compound & symmetry & case & functional & remark & result \\
\hline
Cu8 Ti1 & I4/mmm & - & PBEsol & - & N(E) within ~0.4 eV of E$_{F}$ 0.648 states/eV per atom \\
(0001) Mg3 Y1 Zn3 surface & P6$_{3}$/m & 9.1 Å thick layer & r2SCAN-L & doubtful & N(E) within ~0.2 eV of E$_{F}$ 0.695 states/eV per atom \\
(11$\bar{2}$0) As1 Cu1 Ge1 S1 surface & R3m & 7.6 Å thick layer & r2SCAN & - & average nearest-neighbor distance 2.271 angstrom; film thickness (nucleus to nucleus) 6.242 angstrom; shortest interatomic distance 2.172 angstrom \\
CuO & P42/mmc & neutral O vacancy, under +1.5% of biaxial strain in the (001) plane, 32-atom cell & PBEsol & - & N(E) within ~0.4 eV of E$_{F}$ 0.568 states/eV per atom \\
(110) O3 Pt1 Sr1 surface & Cmcm & 12.2 Å thick layer & HISS+SOC & - & calculated min. direct gap 2.701 eV \\
Hf4GeSi & I422 & (100) surface, 13.1 Å film & v2-sregTM & - & N(E) within ~0.2 eV of E$_{F}$ 0.612 states/eV per atom \\
ordered In$_{0.5}$Ga$_{0.5}$Bi & - & slab cut parallel to the (110) plane, around 13 Å in thickness, indices relative to the ordered structure's axes, outermost Bi exchanged for As & HSE06 & - & calculated band gap 0.00 eV \\
Cu2 O8 Sr5 & I4/mmm & neutral vacant Sr site ($\mathrm{Va_{Sr}}$) (site 1 of 2), 45-atom simulation cell, with respect to the elemental phases & PET-OMat-S (machine-learned potential) & - & formation enthalpy 5.42 eV \\